Relaxed structures from a DFT study of As on Si's site next to Ti on Si's site in SiC (P63mc)

They can include metastable forms and reference structures, such as a clean host or a free molecule. Learned potentials proposed many of the starting structures, and made any amorphous part.

A periodic cell (AsC200Si198Ti, charge +1), relaxed in DD-r2SCAN (15.1% exact exchange):
400
Lattice="15.3472 0 0 -7.6736 13.291 0 0 0 20.0951" pbc="T T T"
Si 13.811 2.658 0.005
C 3.069 -0.001 1.884
C 6.138 0 1.883
C 9.207 0 1.884
C 1.543 2.661 1.874
C 4.606 2.66 1.881
C 7.67 2.66 1.881
C 10.732 2.662 1.873
C 13.81 2.658 1.916
C 0.006 5.323 1.874
C 3.071 5.318 1.881
C 6.138 5.318 1.882
C 9.206 5.318 1.881
C 12.269 5.323 1.873
C -1.536 7.976 1.884
C 1.536 7.977 1.881
C 4.604 7.975 1.882
C 7.672 7.975 1.882
C 10.74 7.976 1.881
C -3.07 10.633 1.883
C -0.001 10.633 1.883
C 3.069 10.63 1.881
C 6.138 10.631 1.881
C 9.208 10.63 1.881
C 4.601 13.281 1.873
C 7.675 13.281 1.873
Si 0.026 1.755 2.489
Si 3.077 1.771 2.505
Si 6.139 1.773 2.509
Si 9.2 1.772 2.509
Si 12.246 1.754 2.489
Si 1.538 4.433 2.498
Si 4.606 4.431 2.508
Si 7.672 4.431 2.509
Si 10.738 4.432 2.505
Si -1.538 4.462 2.489
Si -3.075 7.095 2.509
Si 0.003 7.097 2.505
Si 3.071 7.091 2.508
Si 6.139 7.089 2.51
Si 9.206 7.09 2.509
Si -4.605 9.747 2.509
Si -1.535 9.749 2.51
Si 1.534 9.748 2.509
Si 4.603 9.746 2.509
Si 7.673 9.745 2.509
Si -6.137 12.398 2.509
Si -3.068 12.404 2.51
Si -0.001 12.405 2.51
Si 3.065 12.399 2.509
Si 6.138 12.401 2.505
C 0.11 1.707 4.359
C 12.158 1.704 4.356
C 3.095 1.771 4.401
C 6.139 1.771 4.401
C 9.184 1.772 4.401
C 1.538 4.433 4.398
C 4.606 4.432 4.402
C 7.671 4.432 4.402
C 10.739 4.432 4.399
C -1.537 4.56 4.359
C -3.081 7.109 4.402
C 0.011 7.112 4.401
C 3.071 7.09 4.402
C 6.138 7.089 4.402
C 9.206 7.09 4.402
C -4.604 9.748 4.401
C 1.533 9.748 4.401
C 4.603 9.745 4.402
C 7.673 9.745 4.402
C -1.535 9.75 4.401
C -6.128 12.385 4.402
C -3.067 12.404 4.401
C -0.003 12.404 4.402
C 3.056 12.385 4.401
C 6.138 12.402 4.399
Ti 13.801 2.652 4.91
Si 6.139 0 5.022
Si 1.566 2.654 4.99
Si 4.617 2.661 5.021
Si 7.663 2.66 5.023
Si 10.709 2.658 5.019
Si 0.012 5.347 4.99
Si 3.077 5.322 5.018
Si 6.14 5.319 5.022
Si 9.202 5.32 5.021
Si 12.26 5.344 5.019
Si -1.538 7.983 5.018
Si 1.543 7.986 5.021
Si 4.607 7.975 5.022
Si 7.672 7.974 5.022
Si 10.735 7.983 5.023
Si -3.07 10.633 5.021
Si -0.001 10.634 5.022
Si 3.066 10.624 5.023
Si 6.138 10.627 5.021
Si 9.211 10.623 5.023
Si -4.599 13.285 5.019
Si 1.529 13.288 5.021
Si 4.587 13.263 5.019
Si 7.688 13.263 5.019
C 3.073 -0.001 6.905
C 6.139 0 6.907
C 9.207 0 6.907
C 1.568 2.642 6.894
C 4.608 2.658 6.908
C 7.671 2.659 6.908
C 10.738 2.657 6.906
C -3.073 5.321 6.908
C 3.07 5.318 6.908
C 6.139 5.317 6.908
C 9.207 5.317 6.907
C 0.002 5.354 6.894
C -4.606 7.977 6.909
C -1.534 7.979 6.905
C 1.536 7.98 6.907
C 4.604 7.975 6.908
C 7.673 7.975 6.908
C -6.139 10.631 6.909
C -3.069 10.634 6.906
C 0 10.634 6.907
C 3.068 10.632 6.908
C 6.138 10.632 6.907
C -7.672 13.287 6.908
C 4.6 13.288 6.906
C 13.787 2.644 6.963
Si 1.541 0.857 7.544
Si 4.609 0.884 7.538
Si 7.673 0.886 7.537
Si 10.738 0.884 7.538
Si 13.808 0.854 7.549
As 0.004 3.547 7.542
Si 6.143 3.547 7.54
Si 9.201 3.546 7.539
Si 3.1 3.555 7.545
Si 12.247 3.557 7.549
Si -1.558 6.224 7.544
Si 1.558 6.225 7.545
Si 4.611 6.207 7.539
Si 7.673 6.204 7.538
Si 10.734 6.209 7.54
Si -3.074 8.865 7.537
Si 0 8.867 7.538
Si 3.073 8.864 7.54
Si 6.139 8.86 7.538
Si 9.206 8.86 7.539
Si -4.603 11.514 7.537
Si -1.535 11.52 7.537
Si 1.534 11.519 7.537
Si 4.602 11.513 7.539
Si 7.674 11.509 7.54
C 1.534 0.886 9.428
C 4.604 0.886 9.427
C 7.673 0.887 9.427
C 10.743 0.887 9.427
C 13.813 0.878 9.435
C 3.072 3.546 9.429
C 6.139 3.545 9.428
C 9.206 3.545 9.427
C 12.271 3.549 9.435
C -1.536 6.203 9.428
C 1.537 6.205 9.429
C 4.604 6.203 9.427
C 7.673 6.203 9.427
C 10.741 6.204 9.428
C -3.07 8.861 9.426
C 0 8.862 9.427
C 3.07 8.861 9.428
C 6.139 8.861 9.427
C 9.207 8.861 9.428
C -4.605 11.519 9.426
C -1.535 11.519 9.426
C 1.534 11.519 9.427
C 4.603 11.518 9.427
C 7.674 11.518 9.428
C 0.006 3.549 9.472
Si 6.14 -0.001 10.05
Si 9.206 0 10.05
Si -3.069 10.634 10.05
Si 0 10.636 10.05
Si 1.56 2.646 10.068
Si 13.789 2.645 10.063
Si 4.611 2.656 10.053
Si 7.673 2.658 10.05
Si 10.734 2.657 10.054
Si 0.001 5.346 10.068
Si 3.074 5.32 10.056
Si 6.14 5.317 10.051
Si 9.206 5.318 10.051
Si 12.271 5.321 10.057
Si -4.606 7.977 10.051
Si -1.536 7.982 10.052
Si 1.536 7.983 10.053
Si 4.605 7.976 10.051
Si 7.673 7.975 10.05
Si -6.138 10.631 10.051
Si 3.068 10.634 10.05
Si 6.138 10.631 10.051
Si -4.599 13.287 10.052
Si 4.598 13.285 10.054
Si 7.674 13.284 10.057
C 0.001 0 11.935
C 3.069 0 11.933
C 6.138 0 11.932
C 9.208 0 11.932
C 12.277 0 11.934
C -1.535 2.659 11.935
C 1.535 2.658 11.938
C 4.604 2.659 11.933
C 7.673 2.659 11.932
C 10.742 2.658 11.934
C -3.07 5.318 11.935
C 0 5.318 11.938
C 3.069 5.317 11.934
C 6.139 5.317 11.932
C 9.208 5.317 11.932
C -4.605 7.975 11.932
C -1.535 7.975 11.933
C 1.534 7.975 11.933
C 4.604 7.975 11.932
C 7.673 7.975 11.932
C -6.139 10.633 11.933
C -3.07 10.633 11.932
C -0.001 10.633 11.932
C 3.069 10.633 11.932
C 6.138 10.633 11.932
Si -0.001 1.769 12.566
Si 3.074 1.77 12.567
Si 6.14 1.772 12.563
Si 9.206 1.772 12.563
Si 12.273 1.77 12.566
Si -1.538 4.433 12.566
Si 1.537 4.433 12.567
Si 4.606 4.431 12.563
Si 7.673 4.431 12.562
Si 10.74 4.431 12.564
Si -3.071 7.091 12.564
Si -0.001 7.094 12.567
Si 3.07 7.091 12.563
Si 6.139 7.089 12.562
Si 9.207 7.09 12.562
Si -4.604 9.747 12.562
Si -1.535 9.749 12.562
Si 1.534 9.749 12.563
Si 4.604 9.747 12.562
Si 7.673 9.747 12.562
Si -6.138 12.403 12.564
Si -3.068 12.405 12.562
Si -0.001 12.405 12.562
Si 3.067 12.405 12.563
Si 6.138 12.403 12.564
C 9.208 7.089 14.45
C 7.673 9.747 14.45
C -0.001 1.773 14.452
C 3.069 1.772 14.452
C 6.138 1.772 14.45
C 9.208 1.772 14.451
C 12.277 1.773 14.452
C -1.535 4.431 14.452
C 1.534 4.431 14.452
C 4.604 4.431 14.451
C 7.673 4.431 14.45
C 10.742 4.431 14.451
C -3.07 7.089 14.452
C -0.001 7.089 14.452
C 3.069 7.089 14.45
C 6.138 7.089 14.45
C -4.604 9.747 14.45
C -1.535 9.747 14.45
C 1.534 9.747 14.45
C 4.603 9.747 14.45
C -6.139 12.405 14.452
C -3.07 12.405 14.45
C -0.001 12.405 14.45
C 3.069 12.405 14.451
C 6.138 12.405 14.451
Si -0.001 -0.001 15.073
Si 3.07 -0.001 15.073
Si 6.139 0 15.072
Si 9.207 0 15.072
Si 12.277 0 15.073
Si -1.536 2.658 15.074
Si 1.534 2.658 15.074
Si 4.605 2.659 15.072
Si 7.673 2.659 15.072
Si 10.742 2.659 15.073
Si -3.071 5.317 15.073
Si -0.001 5.317 15.074
Si 3.07 5.318 15.072
Si 6.139 5.317 15.071
Si 9.207 5.317 15.071
Si -4.605 7.976 15.072
Si -1.536 7.976 15.073
Si 1.535 7.976 15.072
Si 4.604 7.975 15.071
Si 7.673 7.975 15.071
Si -6.139 10.632 15.072
Si -3.07 10.633 15.072
Si -0.001 10.634 15.072
Si 3.069 10.633 15.072
Si 6.138 10.632 15.071
C -0.001 0 16.956
C 3.069 0 16.955
C 6.138 0 16.955
C 9.207 0 16.955
C 12.277 0 16.956
C -1.535 2.659 16.956
C 1.534 2.659 16.956
C 4.604 2.658 16.955
C 7.673 2.658 16.954
C 10.743 2.659 16.956
C -3.07 5.316 16.956
C -0.001 5.316 16.956
C 3.069 5.317 16.954
C 6.138 5.317 16.954
C 9.207 5.317 16.953
C -4.605 7.975 16.954
C -1.535 7.976 16.955
C 1.534 7.975 16.955
C 4.604 7.975 16.954
C 7.673 7.975 16.954
C -6.139 10.633 16.954
C -3.07 10.633 16.955
C -0.001 10.633 16.955
C 3.068 10.633 16.954
C 6.138 10.632 16.953
Si 1.535 0.885 17.582
Si 4.604 0.886 17.583
Si 7.673 0.886 17.583
Si 10.741 0.886 17.582
Si 13.812 0.887 17.584
Si -0.002 3.544 17.584
Si 3.07 3.545 17.581
Si 6.139 3.545 17.582
Si 9.206 3.546 17.581
Si 12.277 3.544 17.584
Si -1.536 6.204 17.582
Si 1.535 6.204 17.581
Si 4.604 6.203 17.582
Si 7.673 6.203 17.582
Si 10.741 6.204 17.581
Si -3.07 8.861 17.583
Si -0.001 8.862 17.583
Si 3.069 8.861 17.582
Si 6.138 8.861 17.582
Si 9.207 8.861 17.582
Si -4.605 11.519 17.583
Si -1.535 11.519 17.583
Si 1.534 11.519 17.583
Si 4.604 11.518 17.581
Si 7.673 11.517 17.581
C 1.535 0.886 19.472
C 4.604 0.887 19.473
C 7.673 0.887 19.473
C 10.741 0.886 19.472
C 13.812 0.887 19.477
C -0.002 3.544 19.478
C 3.071 3.546 19.47
C 6.138 3.545 19.472
C 9.205 3.546 19.469
C 12.278 3.544 19.477
C -1.536 6.204 19.472
C 1.536 6.204 19.47
C 4.604 6.203 19.472
C 7.672 6.203 19.472
C 10.74 6.204 19.47
C -3.07 8.861 19.473
C 0 8.861 19.473
C 3.069 8.861 19.472
C 6.138 8.86 19.472
C 9.207 8.861 19.472
C -4.605 11.519 19.473
C -1.535 11.519 19.474
C 1.534 11.519 19.473
C 4.604 11.516 19.469
C 7.673 11.516 19.47
Si 3.07 -0.001 20.092
Si 6.138 0 20.093
Si 9.207 0 20.093
Si 1.539 2.659 20.085
Si 4.605 2.659 20.09
Si 7.672 2.659 20.091
Si 10.737 2.66 20.086
Si 0.002 5.321 20.085
Si 3.071 5.318 20.09
Si 6.138 5.317 20.092
Si 9.206 5.318 20.091
Si 12.273 5.32 20.086
Si -4.606 7.976 20.091
Si -1.536 7.976 20.092
Si 1.535 7.976 20.09
Si 4.604 7.975 20.092
Si 7.673 7.975 20.092
Si -6.14 10.632 20.091
Si -3.07 10.633 20.093
Si -0.001 10.633 20.093
Si 3.069 10.632 20.091
Si 6.138 10.631 20.091
Si 4.602 13.286 20.086
Si 7.674 13.286 20.086

A periodic cell (AsC200Si198Ti, net moment 1 μB), relaxed in DD-r2SCAN (15.1% exact exchange):
400
Lattice="15.3472 0 0 -7.6736 13.291 0 0 0 20.0951" pbc="T T T"
Si 3.068 -0.001 0
Si 6.139 0 0
Si 9.208 0 0
Si 13.811 2.658 0.025
Si -1.536 7.975 0
Si -3.071 10.632 0
Si 0 10.633 0
C 6.138 0 1.883
C 9.207 0 1.884
C 1.545 2.66 1.869
C 4.606 2.659 1.88
C 7.669 2.66 1.879
C 10.727 2.664 1.864
C 13.809 2.657 1.936
C 0.007 5.325 1.869
C 3.069 5.316 1.882
C 6.137 5.317 1.882
C 9.204 5.318 1.881
C 12.263 5.327 1.866
C -1.537 7.976 1.885
C 1.536 7.977 1.88
C 4.603 7.973 1.882
C 7.671 7.974 1.882
C 10.738 7.977 1.879
C -3.071 10.632 1.884
C 0 10.633 1.883
C 3.068 10.628 1.879
C 6.138 10.629 1.881
C 9.207 10.628 1.879
C -4.605 13.289 1.885
C 4.601 13.275 1.864
C 7.676 13.274 1.866
Si 0.035 1.744 2.502
Si 12.232 1.746 2.507
Si 3.076 1.772 2.509
Si 6.139 1.773 2.51
Si 9.201 1.775 2.512
Si 1.532 4.429 2.501
Si 4.604 4.43 2.51
Si 7.671 4.431 2.51
Si 10.74 4.43 2.507
Si -1.542 4.475 2.502
Si -3.078 7.094 2.512
Si 0.003 7.095 2.509
Si 3.069 7.089 2.51
Si 6.137 7.088 2.51
Si 9.205 7.089 2.51
Si -4.607 9.746 2.511
Si -1.536 9.748 2.512
Si 1.535 9.747 2.51
Si 4.603 9.745 2.51
Si 7.672 9.745 2.51
Si -6.139 12.396 2.512
Si -3.069 12.404 2.512
Si 0 12.405 2.512
Si 3.068 12.398 2.512
Si 6.137 12.403 2.507
C 0.168 1.657 4.339
C 12.12 1.682 4.336
C -1.551 4.634 4.339
C 3.106 1.771 4.403
C 6.139 1.772 4.401
C 9.174 1.775 4.401
C 1.529 4.428 4.398
C 4.604 4.431 4.402
C 7.669 4.432 4.402
C 10.739 4.431 4.399
C -3.092 7.124 4.403
C 0.017 7.121 4.403
C 3.07 7.088 4.402
C 6.137 7.088 4.402
C 9.204 7.09 4.402
C -4.604 9.747 4.401
C 1.534 9.747 4.401
C 4.603 9.742 4.402
C 7.672 9.743 4.402
C -1.535 9.752 4.402
C -6.12 12.368 4.403
C -3.065 12.403 4.402
C -0.003 12.404 4.402
C 3.055 12.375 4.401
C 6.137 12.402 4.399
Ti -1.496 2.681 4.84
Si 6.14 0 5.02
Si 9.207 0 5.017
Si 1.561 2.639 4.989
Si 10.725 2.641 5.012
Si 4.618 2.659 5.021
Si 7.664 2.659 5.022
Si -0.004 5.349 4.989
Si 3.068 5.316 5.018
Si 6.138 5.318 5.021
Si 9.206 5.316 5.019
Si -3.086 5.355 5.016
Si -1.539 7.982 5.016
Si 1.542 7.987 5.021
Si 4.605 7.974 5.021
Si 7.671 7.973 5.022
Si 10.732 7.987 5.023
Si -3.07 10.633 5.02
Si 0 10.635 5.02
Si 3.065 10.625 5.022
Si 6.137 10.632 5.019
Si 9.213 10.618 5.023
Si -7.649 13.258 5.016
Si -4.6 13.284 5.016
Si 4.58 13.285 5.012
C 6.14 0.001 6.907
C 9.209 0.001 6.905
C 12.275 -0.001 6.905
C 1.568 2.641 6.897
C 4.61 2.658 6.909
C 7.672 2.66 6.909
C 10.74 2.657 6.905
C -3.074 5.323 6.91
C 3.069 5.317 6.909
C 6.138 5.317 6.908
C 9.207 5.317 6.907
C 0.002 5.355 6.897
C -1.534 7.979 6.906
C 1.537 7.98 6.909
C 4.604 7.975 6.908
C 7.672 7.974 6.908
C 10.739 7.977 6.911
C -3.069 10.633 6.907
C 0.001 10.634 6.907
C 3.07 10.631 6.909
C 6.138 10.632 6.907
C 9.208 10.629 6.911
C -7.671 13.285 6.91
C -4.6 13.29 6.906
C 13.791 2.646 6.965
Si 1.538 0.859 7.541
Si 4.608 0.884 7.536
Si 7.676 0.887 7.534
Si 10.744 0.887 7.533
Si 13.807 0.876 7.535
As -0.008 3.54 7.543
Si 6.144 3.546 7.539
Si 9.209 3.544 7.534
Si 12.266 3.546 7.535
Si 3.095 3.552 7.544
Si -1.557 6.22 7.541
Si 1.554 6.222 7.544
Si 4.609 6.206 7.537
Si 7.674 6.203 7.536
Si 10.738 6.205 7.538
Si -3.073 8.864 7.535
Si 0 8.866 7.536
Si 3.073 8.865 7.539
Si 6.139 8.861 7.536
Si 9.206 8.86 7.539
Si -4.604 11.515 7.535
Si -1.534 11.52 7.534
Si 1.536 11.521 7.534
Si 4.604 11.52 7.534
Si 7.673 11.514 7.538
C 1.535 0.887 9.43
C 4.605 0.886 9.427
C 7.675 0.887 9.426
C 10.745 0.888 9.427
C 13.816 0.878 9.434
C 3.075 3.546 9.43
C 6.141 3.546 9.429
C 9.208 3.546 9.427
C 12.272 3.552 9.434
C -1.534 6.203 9.43
C 1.539 6.207 9.43
C 4.605 6.203 9.428
C 7.674 6.203 9.427
C 10.742 6.205 9.429
C -3.07 8.861 9.427
C 0.001 8.862 9.427
C 3.071 8.862 9.429
C 6.139 8.861 9.427
C 9.208 8.861 9.429
C -4.604 11.519 9.427
C -1.534 11.52 9.426
C 1.536 11.52 9.426
C 4.605 11.518 9.427
C 7.675 11.517 9.429
C 0.016 3.554 9.483
Si 6.142 0 10.047
Si 9.21 0.001 10.047
Si 7.676 2.658 10.048
Si 10.74 2.659 10.05
Si 6.141 5.317 10.049
Si 9.208 5.317 10.048
Si -4.605 7.976 10.049
Si 4.606 7.977 10.049
Si 7.673 7.975 10.048
Si -6.139 10.632 10.049
Si -3.068 10.634 10.048
Si 0.001 10.636 10.047
Si 3.07 10.635 10.048
Si 6.139 10.633 10.048
Si 4.603 13.289 10.05
Si 1.56 2.649 10.07
Si 13.794 2.648 10.057
Si 4.612 2.657 10.051
Si 0.004 5.343 10.07
Si 3.075 5.32 10.054
Si 12.273 5.318 10.054
Si -1.535 7.98 10.05
Si 1.537 7.983 10.051
Si -4.6 13.288 10.05
Si 7.672 13.286 10.054
C 0.002 -0.001 11.936
C 3.071 0 11.933
C 6.14 0 11.931
C 9.209 0.001 11.932
C 12.278 0 11.934
C -1.533 2.66 11.935
C 1.538 2.658 11.942
C 4.605 2.658 11.933
C 7.675 2.658 11.932
C 10.743 2.659 11.934
C -3.069 5.319 11.936
C 0.001 5.32 11.942
C 3.07 5.317 11.934
C 6.139 5.317 11.932
C 9.209 5.317 11.932
C -4.604 7.976 11.933
C -1.534 7.976 11.933
C 1.535 7.976 11.933
C 4.605 7.975 11.932
C 7.674 7.975 11.932
C -6.138 10.633 11.933
C -3.069 10.634 11.931
C 0 10.634 11.931
C 3.07 10.634 11.932
C 6.139 10.633 11.932
Si 0 1.77 12.566
Si 3.074 1.77 12.567
Si 6.141 1.772 12.561
Si 9.209 1.772 12.562
Si 12.276 1.771 12.564
Si -1.537 4.432 12.566
Si 1.538 4.432 12.567
Si 4.607 4.431 12.562
Si 7.674 4.431 12.561
Si 10.742 4.431 12.562
Si -3.07 7.091 12.564
Si 0 7.095 12.567
Si 3.071 7.091 12.562
Si 6.14 7.089 12.561
Si 9.208 7.089 12.56
Si -4.604 9.748 12.561
Si -1.534 9.749 12.561
Si 1.535 9.75 12.561
Si 4.604 9.748 12.561
Si 7.674 9.747 12.56
Si -6.138 12.404 12.564
Si -3.068 12.405 12.561
Si 0.001 12.406 12.561
Si 3.069 12.406 12.562
Si 6.139 12.405 12.562
C 6.139 1.772 14.45
C 7.673 4.43 14.449
C 6.139 7.089 14.45
C 9.208 7.089 14.449
C -4.604 9.748 14.45
C 1.534 9.748 14.45
C 4.604 9.747 14.449
C 7.674 9.747 14.449
C 0 12.405 14.45
C 0 1.773 14.453
C 3.07 1.772 14.454
C 9.209 1.772 14.451
C 12.278 1.773 14.452
C -1.535 4.431 14.453
C 1.535 4.431 14.453
C 4.604 4.43 14.45
C 10.743 4.431 14.451
C -3.069 7.089 14.452
C 0 7.09 14.454
C 3.069 7.089 14.45
C -1.535 9.748 14.45
C -6.138 12.405 14.452
C -3.069 12.405 14.45
C 3.07 12.406 14.451
C 6.139 12.405 14.451
Si 0 0 15.074
Si 3.07 -0.001 15.073
Si 6.139 0 15.072
Si 9.208 0 15.072
Si 12.278 0 15.073
Si -1.535 2.658 15.075
Si 1.535 2.658 15.075
Si 4.606 2.658 15.073
Si 7.674 2.658 15.071
Si 10.743 2.659 15.073
Si -3.07 5.317 15.074
Si 0 5.317 15.075
Si 3.071 5.317 15.072
Si 6.139 5.317 15.071
Si 9.208 5.317 15.07
Si -4.604 7.976 15.071
Si -1.535 7.976 15.074
Si 1.535 7.976 15.073
Si 4.604 7.975 15.071
Si 7.674 7.975 15.071
Si -6.138 10.633 15.071
Si -3.069 10.633 15.072
Si 0 10.634 15.072
Si 3.069 10.633 15.071
Si 6.139 10.632 15.07
C -0.001 0 16.956
C 3.07 0 16.955
C 6.139 0 16.955
C 9.207 0 16.954
C 12.278 0 16.956
C -1.535 2.658 16.956
C 1.534 2.659 16.957
C 4.604 2.658 16.954
C 7.673 2.658 16.953
C 10.743 2.659 16.956
C -3.07 5.316 16.956
C 0 5.316 16.957
C 3.07 5.317 16.953
C 6.138 5.317 16.953
C 9.207 5.317 16.951
C -4.605 7.976 16.953
C -1.535 7.976 16.955
C 1.534 7.976 16.954
C 4.604 7.975 16.953
C 7.673 7.975 16.953
C -6.139 10.632 16.953
C -3.07 10.633 16.955
C -0.001 10.633 16.955
C 3.068 10.633 16.953
C 6.138 10.632 16.951
Si 1.535 0.885 17.584
Si 4.604 0.886 17.584
Si 7.673 0.886 17.584
Si 10.742 0.886 17.583
Si 13.812 0.888 17.588
Si -0.003 3.543 17.589
Si 3.07 3.545 17.582
Si 6.139 3.545 17.583
Si 9.206 3.546 17.581
Si 12.279 3.543 17.588
Si -1.536 6.204 17.584
Si 1.536 6.203 17.582
Si 4.604 6.203 17.583
Si 7.673 6.203 17.582
Si 10.74 6.203 17.581
Si -3.07 8.861 17.584
Si -0.001 8.861 17.584
Si 3.069 8.861 17.583
Si 6.138 8.86 17.582
Si 9.207 8.86 17.582
Si -4.605 11.518 17.584
Si -1.535 11.519 17.585
Si 1.534 11.519 17.584
Si 4.604 11.517 17.581
Si 7.673 11.517 17.581
C 1.535 0.885 19.471
C 4.603 0.886 19.474
C 7.673 0.886 19.473
C 10.741 0.886 19.47
C 13.812 0.888 19.48
C -0.003 3.543 19.48
C 3.071 3.546 19.468
C 6.138 3.545 19.471
C 9.204 3.547 19.466
C 12.279 3.543 19.48
C -1.536 6.204 19.471
C 1.537 6.204 19.468
C 4.604 6.203 19.472
C 7.671 6.203 19.471
C 10.738 6.204 19.467
C -3.071 8.861 19.473
C -0.001 8.861 19.474
C 3.069 8.86 19.471
C 6.138 8.859 19.471
C 9.206 8.86 19.47
C -4.605 11.518 19.473
C -1.536 11.519 19.474
C 1.534 11.519 19.473
C 4.604 11.514 19.466
C 7.672 11.514 19.467
Si 1.538 2.659 20.088
Si 4.605 2.659 20.092
Si 7.672 2.659 20.092
Si 10.736 2.66 20.088
Si 0.002 5.32 20.088
Si 3.07 5.317 20.092
Si 6.138 5.317 20.093
Si 9.205 5.317 20.092
Si 12.271 5.321 20.088
Si 1.535 7.975 20.092
Si 4.603 7.974 20.093
Si 7.672 7.974 20.093
Si 10.74 7.975 20.092
Si 3.069 10.631 20.092
Si 6.138 10.631 20.092
Si 9.206 10.631 20.092
Si 4.602 13.284 20.088
Si 7.673 13.284 20.088
